We ran r²SCAN on Sr2Mg2Au in C2/c, monoclinic and found that its elastic modulus c11 is 37.4 GPa, its elastic modulus c12 is 19.6 GPa, its elastic modulus c13 is 22.9 GPa, its elastic modulus c22 is 51.6 GPa, its elastic modulus c23 is 22.4 GPa and its elastic modulus c33 is 52.5 GPa.